Calculated properties

Calculations on an O atom (bonded to 3 In and 1 Zn; to 2 In and 1 Zn without the defect; 2.67 Å from the defect) at interstitial H (charge -1; as H on metal; nearest metals In at 2.0 Å, In at 2.1 Å, In at 2.8 Å, In at 3.0 Å and Zn at 3.0 Å) in amorphous In-Zn mixed oxide with a molar In-to-Zn ratio of 2:1 with r2SCAN (remark: such values missed their lab check; a learned potential made the glass; usually not the lowest form at this charge; includes a lasting rearrangement of the glass) yield a C_Q(¹⁷O) of -3.42 MHz and a quadrupole asymmetry parameter η of 0.83.
Calculations on the reaction Ni(tmeda)Cl2* → Ni(CH3N(CH2)CH2CH2N(CH3)CH3)Cl2* + H* on Al/Ni-terminated NiAl(110) (tmeda: tetramethylethylenediamine) with RPBE//rev-vdW-DF2 (remark: this method puts whole depositions too far uphill; may be bound too weakly, as this method favours another spin) yield an energy of reaction with all species adsorbed separately of 0.24 eV.
With PBEsol on rescaled r²SCAN geometries, we obtain for the bound vacancy–boron pair in tantalum metal (Ta) [Im-3m] (vacancies in equilibrium, under 1 bar each of B2H6 and H2, if no compound forms) (remark: not checked against measurements; beyond the dilute limit, so only a formal value) a common logarithm of the equilibrium B-to-host atom ratio in solid solution at 800 °C of -1.1.
With PBEsol ΔSCF on HSE06 geometries, we obtain for an O atom (bonded to 2 Al at 1.80 to 2.07 Å and 1 Zr at 2.07 Å; 3.0 Å from the defect's centre; 0.9 Å into the amorphous Al2O3 from the interface) at interstitial H (charge -1; 3.1 Å into the amorphous Al2O3 from the interface) in a stack of amorphous ZrO₂ on an amorphous Al₂O₃ substrate (remark: atoms' shifts narrowly missed their lab check; one small model of the interface; includes a wider rearrangement of the stack; includes this model's interface dipole) an O 1s XPS peak shift toward higher binding energy from the average position inside the amorphous ZrO₂ before the defect is introduced of 0.44 eV, an O 1s initial-state shift with respect to the average binding energy in the interior of the amorphous ZrO₂ without the defect of -0.09 eV and an O 1s final-state shift, referenced to the mean peak position in the interior of the pristine amorphous ZrO₂ of 0.53 eV.
Calculations on tungsten replacing indium in cubic indium(III) phosphide [F-43m] (net spin 2 μB at charge +1 and 1 μB at charge 0) with HSE06 yield a (+1/0) CTL above the VBM of 1.19 eV and a (+1/0) CTL below the CBM of 0.16 eV.
With HISS, we obtain for Al on Si's site with added H near the interface of nitrided SiO2 on the polar faces of 4H-SiC (0.5 Å into the 4H-SiC from interface 1, the Si face, (0001), of 4H-SiC against nitrided SiO2) (remark: one site in one model; shallow levels aren't counted; its depth differs with its charge) a q(EF = E_VBM), 4H-SiC of 0.00 e and a stable charge state for EF at the 4H-SiC conduction band minimum of -2 e.
With HISS, we obtain for C on Si's site next to F on C's site in 4H-SiC [P63mc] (on the hexagonal site of Si and the quasi-cubic site of C, net spin 1 μB at charge 0 and 0 μB at charge -1) (remark: such values missed their lab check) a vertical excitation energy from the defect level to the CBM, initial charge state -1 of 1.13 eV and a classical (Franck-Condon) emission energy for radiative hole capture at charge -1 of 2.55 eV.
Calculations on Zr on Ga's site in zinc-blende GaAs [F-43m] (net spin 0 μB at charge +1 and 1 μB at charge 0) with HSE06 + one-dimensional multiphonon theory (remark: other routes probably dominate; depends on where the coupling is taken; such values missed their lab check badly, and real capture can be far faster) yield a direct non-radiative multiphonon capture cross-section for electrons at 300 K, defect initially in charge state +1 of 1.9e-22 cm², a direct non-radiative multiphonon capture cross-section for electrons at 150 K, defect initially in charge state +1 of 4.7e-23 cm², a direct non-radiative multiphonon capture cross-section for electrons at 450 K, defect initially in charge state +1 of 4.5e-22 cm², an electron capture coefficient Cn at 300 K by direct multiphonon capture, initial charge state +1 of 9.2e-15 cm³/s and an activation energy of the electron capture cross-section near 300 K, charge state +1 of 0.06 eV.
Calculations on Pd on Zr's site in monoclinic ZrO2 [P21/c] (charge +1, spin 1/2, about C1 symmetry, nucleus: O with 3 Zr at 2.03 to 2.18 Å, 2.99 Å from the atom with the most spin) with r²SCAN on HSE06 geometries (remark: a lower, rearranged state exists; in a test radical the isotropic part was over 25% off the all-electron value) yield a ¹⁷O A_iso of -5.19 MHz and an anisotropic ¹⁷O hyperfine coupling constant b (A∥ = a + 2b) of -5.56 MHz.
Calculations on interstitial H near the interfaces of HfO₂ over SiO₂ on Si(001) (1.4 Å into the amorphous SiO2 from interface 1, the upper (001) face of Si against SiO2, bonded to 2 Si at charge +1, bonded to 1 Si at charge -1, Fermi level at the VBM of Si, against H2 molecules) with HISS (remark: one site in one model; its depth differs with its charge; not checked against measurements) yield an E_form(q = +1) of 0.35 eV.
Calculations on tungsten replacing aluminum in wurtzite aluminum nitride [P6₃mc] (charge +2, 1 unpaired electron) with r2SCAN yield a separation between the tungsten atom and each of its 2 nearest nitrogen atoms of 1.91 angstrom, an interatomic distance r(W–N) to the 3rd closest N atom of 1.95 angstrom and a distance between W and its 4th closest N neighbour of 1.97 angstrom.
Calculations on a carbon–nitrogen defect pair (C(Ge)–N(Ge)) in germanium-I (at the measured lattice, charge -2, spin 1/2, about C1 symmetry, nucleus: Ge with 4 Ge at 2.45 to 2.53 Å, 2.53 Å from the atom with the most spin) with r²SCAN on HSE06 geometries (remark: probably depends on the cell's size) yield a local spin population from Voronoi analysis of 0.063 electrons.
Calculations on the gas-phase dissociative ionization e⁻ + Ni(vtms)(CO)3 → Ni(vtms)(CO)2⁺ + CO + 2 e⁻ (vtms: vinyltrimethylsilane) with ωB97M-V//ωB97X-D3(BJ) (remark: not checked against measurements; far from the other functionals; the double hybrid and the other functionals disagree) yield a minimum energy thermochemically required for the reaction at 0 K of 7.63 eV.
With HSE06 on r²SCAN geometries, we obtain for c-SrTiO₃:Si (Pm-3m) with Si_Ti on 6.25% of Ti sites, 1.0×10²¹ cm⁻³ (periodic array of neutral dopants, at the undoped r2SCAN lattice, no spin-orbit coupling) (remark: not checked against measurements) a v_doped/v_undoped (conduction band velocity, supercell folding corrected, at the filling level for one electron per dopant) of 0.97, a conduction-band unfolding weight at the nominal Fermi energy for one electron per impurity of 84 %, a projection of the conduction band onto Si atoms at the Fermi energy for one electron per dopant atom of 0.1 % and a contribution of the replaced host atom to the conduction band before doping, at the Fermi level for one electron per dopant of 6.1 %.
Calculations on layered hexagonal Al₀.₇₅Sc₀.₂₅N, held flat, with Si substituted on 6.25% of cation sites and 2.08% of cation sites left vacant for charge compensation (clamped to the wurtzite phase's (0001) plane at -2% biaxial strain, one quasi-random Al32Sc12Si3N48 cell) with r²SCAN+rVV10 (remark: not checked against measurements) yield an a lattice parameter of 3.148 angstrom and a c-axis length of 4.627 angstrom.
With HSE06-D3(BJ)//r²SCAN+rVV10, we obtain for a neutral N atom on Si's site in Cl-terminated Si(001)-(2×1) (2.36 nm² cell) (remark: r2SCAN+rVV10 missed its lab check; includes a rearrangement of the surface; other bonds change too; the dopant has lost some of that site's bonds) an E_seg(9→1), top layer, negative = favourable of -0.70 eV.
Calculations on palladium replacing aluminum in OsAl [Pm-3m] with optB86b-vdW on r²SCAN geometries (remark: not checked against measurements) yield a solution energy of Pd relative to bulk Pd and bulk Al of 2.02 eV.
With rev-vdW-DF2 with HSE06 band edges, we obtain for Cu on Mg's site in MgZnSe2 [P-4m2] (an ordered alloy, with the pure elements as reservoirs) (remark: not checked against measurements) a formation energy for EF in the middle of the band gap of 2.66 eV and a stable charge state q at midgap EF of -1 e.
Calculations on gas-phase PH₃ activation by W(CO)₅ through oxidative addition to yield WH(PH₂)(CO)₅ with r²SCAN-D4 on a saddle from the learned potential OrbMol-v2 (remark: not checked against measurements; DFT didn't confirm this saddle) yield a ΔEel(separated reactants → TS) for step 2 of 2 on the singlet potential energy surface of -16.7 kJ mol⁻¹.
Calculations on the reaction Si(SiH3)4(g) + H* → Si(SiH3)3* + SiH4(g) (exchange with a surface group; the two bonds swap partners) at a surface Si atom on H-covered Si(111) (1.15 nm² cell) with HSE06-D3(BJ)//r²SCAN+rVV10 (remark: not checked against measurements) yield an adsorption energy of the reactant before it reacts (negative values mean binding) of -0.54 eV, a reaction energy ΔE, separated reactants → separated products of -0.67 eV, a pre-desorption reaction energy, from separated reactants to adsorbed products of -0.86 eV and a ΔE_des of the gaseous product of 0.19 eV.
Calculations on the reaction Ni(acac)* → Ni(CH3C(O)CHC(CH2)O)* + H* on Si-terminated NiSi2(111) (acac: acetylacetonate) with r²SCAN+rVV10//rev-vdW-DF2 (remark: the same calculation in rev-vdW-DF2 missed its lab check; the barrier may be too low, as DFT didn't follow the whole path) yield an ETS − EIS, with the adsorbed reactant as initial state of 0.67 eV.
Calculations on SiF₃ on Si-terminated tetragonal WSi₂(112) with 9.6 preadsorbed F atoms per nm² (1.24 nm² cell) with rev-vdW-DF2 (remark: this method missed its lab check on clean surfaces; the surface itself rearranges; the layer rearranges into a higher form than its reference, and a lower one may exist; an adsorbed state may be short-lived; may include a further rebuilding of the surface) yield a formation energy referenced to gas-phase HF, SiH₄ and H₂ of -3.57 eV and an adsorption energy penalty vs. the clean surface (positive = weaker binding) of 1.08 eV.
With r2SCAN, we obtain for a gallium–potassium defect pair (Ga(Si)–Kᵢ) in α-quartz silicon dioxide (charge 0) (remark: such values missed their lab check) an initial-state O 1s core-level binding-energy shift relative to the perfect crystal (single atom 3.1 Å from the defect center, lower value of the 2 inequivalent sites at that distance) of -0.98 eV, an initial-state ΔEB(O 1s) w.r.t. perfect crystal (one atom at r = 3.1 Å from defect center, higher-valued of 2 site types at this r) of 0.07 eV, an initial-state O 1s core-level binding energy shift relative to the pristine crystal for an atom 3.4 Å from the defect center of 0.18 eV, an initial-state O 1s core-level binding energy shift relative to the pristine crystal for an atom 3.6 Å from the defect center of 0.47 eV, an initial-state O 1s core-level binding energy shift relative to the pristine crystal for an atom 3.7 Å from the defect center of 0.51 eV and an initial-state O 1s core-level binding energy shift relative to the pristine crystal for an atom 3.9 Å from the defect center of 0.50 eV.
Calculations on an O vacancy in amorphous In-Ta oxide (In:Ta = 5:1) with r2SCAN (remark: a learned potential made the glass; not checked against measurements; the RPA puts such levels lower in energy; single trapped electrons weren't searched, and may be lower in hybrids; some of its traps are shallow in r2SCAN, and may ionise in a larger cell; at some sites another trap is over 1 eV lower) yield a SD of the (+2/0) CTL over sites of 0.59 eV and a std. dev. of ε(+2/0) across sites, each charge state taken after any hop to lower energy of 0.59 eV.